Task: estimate the RPBE//rev-vdW-DF2 result for I atom transfer from adsorbed MoI₄ to the Si-terminated Mo₃Si(110) surface, leaving MoI₃* (remark: this method puts whole depositions too far uphill).
Answer: reaction energy (each species adsorbed separately) -0.79 eV